According to r2SCAN+rVV10, a (0001)-oriented surface of OTl₂ (space group R3̄m, no. 166) has a valence band maximum below the vacuum level of 5.04 eV. According to r2SCAN, a (101)-oriented surface of ordered Cs₃In₀.₅Ga₀.₅Sb₂ (space group P2₁/m, no. 11) has a valence band maximum below the vacuum level of 2.51 eV. At the r2SCAN+rVV10 level, a (001)-oriented surface of C₁₄H₂₄ (space group C2/m, no. 12) shows a valence band maximum below the vacuum level of 4.79 eV. According to r2SCAN+rVV10, a (0001)-oriented surface of Bi₂RuTe₄ (space group R3̄m, no. 166) has a valence band maximum below the vacuum level of 4.12 eV.